1. Au$_3$Bi$_4$Ce$_3$ (#220): r2SCAN+rVV10 zz component of the Au electric-field-gradient tensor in its principal axis system -2.46 ×10²¹ V/m², electric field gradient asymmetry η at the gold nucleus 0.15, modulus of the gold nuclear quadrupole coupling e²Qq/h 32.6 MHz, highest nuclear quadrupole resonance frequency of gold 16.4 MHz
2. KAuPuS3 (Cmcm): r2SCAN+rVV10 modulus of the gold nuclear quadrupole coupling e²Qq/h 342 MHz, highest nuclear quadrupole resonance frequency of gold 174 MHz
3. double perovskite Ba$_2$LuO$_6$Sb, hole carriers: HSE06 with spin–orbit coupling S (600 K, doping 1e+18 cm⁻³) 821 μV/K, S (600 K, doping 1e+19 cm⁻³) 622 μV/K, S (600 K, doping 1e+20 cm⁻³) 424 μV/K, S (600 K, doping 1e+21 cm⁻³) 229 μV/K
4. C22H30CdCl2N10O6S2 (P-1): r2SCAN+rVV10 shifted to the HSE06 gap reciprocal dispersive power 4.6